According to optB86b-vdW on r²SCAN geometries, vacancy-assisted Cr migration in tantalum disilicide (P6222, No. 180) (Ta-site species + V_Ta pair, chemical-potential range cut off by elemental precipitation or spontaneous vacancies, stability against other compounds not imposed) (remark: the same calculation in r2SCAN missed its lab check; an upper bound; a lower path may be missing; diffusion in real samples may be far faster) has a Ta-rich activation energy for diffusion via equilibrium vacancies of 8.62 eV and a Si-rich activation energy for diffusion via equilibrium vacancies of 7.25 eV.

At the r²SCAN on r²SCAN+rVV10 geometries level, the reaction Si-Si + HCl → Si-Cl + H-Si of one molecule with one Si-Si bond in amorphous Si44O66 (SiOₓ, x = 1.5) (local geometry of one site picked for a low-lying saddle point: 2.3 Å bond from the attacked Si (bound to 2 O, 2 Si) to the leaving Si (bound to 3 O, 1 Si, angles to the bond 107°, 108° and 116°)) (remark: not checked against measurements; the glass is a bond-switching model) shows an energy of the molecular precursor state relative to the gas-phase molecule plus the empty glass of -0.14 eV.